DFT results

According to r2SCANh, In3Sn3RuSi2AsO8 in R3 has a net magnetization of 0.00 μB per atom. According to r2SCAN meta-GGA, Zn₃As₂ in P1̄ has a bulk modulus of 60 GPa. At the r2SCAN meta-GGA level, Ga₂ZnIr in P4₂nm shows an atomic volume of 17.7 Å^3/atom. At the r2SCAN meta-GGA level, ZrHf₂B₄N in R3̄m shows a shear modulus of elasticity of 221 GPa and a Young modulus of 515 GPa.